Calculated properties

Within PBEsol+SOC, hexagonal SrPdSb (P6_3/mmc) is found to have a near-Fermi-level density of states (DOS, window half-width ≈ 0.2 eV) of 0.818 states/eV per atom.
tetragonal ZrNi2Si2 (I4/mmm) (external pressure of 5 GPa) was studied in LDA (VWN), where its near-Fermi-level density of states (DOS, window half-width ≈ 0.2 eV) equals 0.583 states/eV per atom.